First-principles data

crystal & space group & case & theory & remark & result \\
\hline
InGaZnO4 & P2/m & tin-on-gallium substitution, Ga and Zn ordered in rows, charge +1, atom: Ga with 5 O at 1.88 to 2.25 Å, 3.2 Å from the defect & PBEsol ΔSCF on r2SCAN geometries & such values missed their lab check, which had only other elements & core-level Ga 2p binding-energy shift (relative to the perfect crystal) 0.51 eV \\
pseudomorphic Al0.25Ga0.75N on GaN(0001) & - & Ga atom (bonded to 4 N at 1.95 to 1.97 Å; 4.9 Å from the defect's centre; 1.0 Å into the Al0.25Ga0.75N from the interface at the N face (000-1) of GaN) at interstitial H (charge -1; 0.3 Å into the Al0.25Ga0.75N from the interface at the N face (000-1) of GaN) in a stack & r2SCAN ΔSCF on HSE06 geometries & atoms' shifts narrowly missed their lab check; one small model of the interface; the alloy is an ordered stand-in & core-level Ga 2p binding-energy shift (relative to the same atom without the defect) -0.30 eV \\
amorphous In-Ga-Zn-O (In:Ga:Zn = 1:4:1) & - & Ga atom (with a share of the trapped electrons; neighbours O at 1.84, 1.85 and 1.97 Å; nearest metal Ga at 2.46 Å; 1.34 Å from the defect) at an O vacancy (charge 0; the missing O was bonded to 1 In and 2 Ga; nearest metals Ga at 1.3 Å, Ga at 1.6 Å, In at 2.2 Å, In at 3.4 Å and Ga at 3.4 Å) & r2SCAN ΔSCF & not checked against measurements; a learned potential made the glass & core-level Ga 2p binding-energy shift (relative to its element's mean in the defect-free film) -0.41 eV \\
a-Al2O3-coated a-InGaZn4O7 & - & Ga atom (bonded to 4 O at 1.81 to 1.89 Å; 3.0 Å into the amorphous InGaZn4O7 from the interface) in a stack & HSE06 ΔSCF & atoms' shifts narrowly missed their lab check; one small model of the interface & core-level Ga 2p binding-energy shift (relative to the mean line inside the amorphous InGaZn4O7) -0.33 eV \\
GaN & - & phosphorus–fluorine defect pair (P_{N}–F_{i}), charge -1, atom: Ga with 3 N at 1.94 Å and 1 P at 2.15 Å, 2.2 Å from the defect & r2SCAN ΔSCF & such values missed their lab check, which had only other elements & core-level Ga 2p binding-energy shift (relative to the perfect crystal) -0.57 eV; initial-state part of the Ga 2p shift (relative to the perfect crystal) -0.30 eV; final-state (screening) part of the Ga 2p shift (relative to the perfect crystal) -0.27 eV \\
amorphous In-Ga-Zn-O (In:Ga:Zn = 1:3:6) & - & Ga atom (neighbours O at 1.83, 1.85 and 1.90 Å; H at 1.57 Å; nearest metal Zn at 3.05 Å; 1.57 Å from the defect) at an O vacancy holding two H (charge +2; as one H on metal and a hydroxyl; the missing O was bonded to 1 In, 1 Ga and 1 Zn; nearest metals Ga at 2.1 Å, Zn at 2.5 Å, In at 2.7 Å, Zn at 3.3 Å and Ga at 3.5 Å) & r2SCAN ΔSCF & not checked against measurements; a learned potential made the glass; without the cell's charged background, about 0.2 eV higher per unit of positive charge & core-level Ga 2p binding-energy shift (relative to its element's mean in the defect-free film) 0.13 eV \\
amorphous In-Ga-Zn-O (In:Ga:Zn = 2:1:2) & - & Ga atom (neighbours O at 1.82, 1.87, 1.91 and 1.96 Å; nearest metal Zn at 2.85 Å; 2.78 Å from the defect) at an O vacancy (charge +2; the missing O was bonded to 1 In and 2 Ga; nearest metals Ga at 2.6 Å, In at 2.7 Å, Ga at 2.8 Å, Zn at 3.3 Å and Ga at 3.3 Å) & HSE06 ΔSCF on r2SCAN geometries & not checked against measurements; a learned potential made the glass; without the cell's charged background, about 0.2 eV higher per unit of positive charge & core-level Ga 2p binding-energy shift (relative to its element's mean in the defect-free film) 0.74 eV \\
Ga2O3 with an amorphous structure & - & Ga atom (neighbours O at 1.83, 1.86 and 1.87 Å; H at 1.55 Å; nearest metal Ga at 3.04 Å; 1.55 Å from the defect) at an O vacancy holding one H (charge -1; as H on metal; the missing O was bonded to 3 Ga; nearest metals Ga at 1.3 Å, Ga at 1.6 Å, Ga at 2.6 Å, Ga at 3.5 Å and Ga at 3.5 Å) & LAK ΔSCF on r2SCAN geometries & not checked against measurements; a learned potential made the glass; metals trap two of the electrons, and in HSE06 such forms are almost never as stable as charge +1; without the cell's charged background, about 0.2 eV higher per unit of positive charge & core-level Ga 2p binding-energy shift (relative to its element's mean in the defect-free film) -0.07 eV \\